DFT results

Si(110) at 1 ML H coverage (one H on every top-layer Si), reaction Si-H* + Si2H6 → Si-SiH3* + SiH4, 1.25 nm² cell; r2SCAN+rVV10; length of the new Si-Si bond in the product 2.35 Å
H-covered Si0.5Ge0.5(001)-2×1, coherently strained to Si (−2.0% in-plane strain), reaction Si3H8(g) + H* → SiH3* + Si2H6(g) (exchange with a surface group; the molecule's Si atom gives one of its own H atoms to the leaving group, and takes the surface's) at a surface Si atom, 2.36 nm² cell; r2SCAN+rVV10 (remark: one random arrangement of the alloy); product-state bond length of the newly formed Si–Si bond 2.33 Å; d_Si-H (new bond, final state) 1.49 Å
H-covered (0001) surface of 4H-SiC, reaction SiH2(g) + H* → SiH3* (insertion in a surface bond) at a surface Si atom, 0.98 nm² cell; r2SCAN+rVV10; product-state bond length of the newly formed Si–Si bond 2.53 Å; d_Si-H (new bond, final state) 1.52 Å
Si(001)-2×1 with H background coverage around the reaction site and one Sn atom just beneath that site, reaction SiHCl3(g) → SiHCl2* + Cl* (dissociative adsorption) at the two atoms of one dimer (bare Si and bare Si), 2.36 nm² cell; r2SCAN+rVV10; product-state bond length of the newly formed Si–Si bond 2.33 Å; d_Cl-Si (new bond, final state) 2.08 Å
Si0.25Ge0.75 (001) 2x1, clean, fully strained to Si, in-plane strain −3.0%, reaction SiH4(g) → SiH3* + H* (dissociative adsorption) at the two atoms of one dimer (bare Si and bare Si), 2.36 nm² cell; r2SCAN+rVV10 (remark: one random arrangement of the alloy); product-state bond length of the newly formed Si–Si bond 2.33 Å; d_H-Si (new bond, final state) 1.49 Å
clean Si(001)-2×1, with one Ga atom just under the site, reaction SiH3CH3(g) → SiH2CH3* + H* (dissociative adsorption) at the two atoms of one dimer (bare Si and bare Si), 2.36 nm² cell; r2SCAN+rVV10; product-state bond length of the newly formed Si–Si bond 2.34 Å; d_H-Si (new bond, final state) 1.49 Å
Si(001)-2×1 with H background coverage around the reaction site and one P atom just beneath that site, reaction SiHCl3(g) → SiHCl2* + Cl* (dissociative adsorption) at the two atoms of one dimer (bare Si and bare Si), 2.36 nm² cell; r2SCAN+rVV10; product-state bond length of the newly formed Si–Si bond 2.34 Å; d_Cl-Si (new bond, final state) 2.08 Å
clean Si(001)-2×1, with one Sb atom just under the site, reaction Si2H6(g) → Si2H5* + H* (dissociative adsorption) at the two atoms of one dimer (bare Si and bare Si), 2.36 nm² cell; r2SCAN+rVV10; product-state bond length of the newly formed Si–Si bond 2.34 Å; d_H-Si (new bond, final state) 1.49 Å
clean Si(001)-2×1, with one As atom just under the site, reaction SiH4(g) → SiH3* + H* (dissociative adsorption) at the two atoms of one dimer (bare Si and bare Si), 2.36 nm² cell; r2SCAN+rVV10; product-state bond length of the newly formed Si–Si bond 2.34 Å; d_H-Si (new bond, final state) 1.49 Å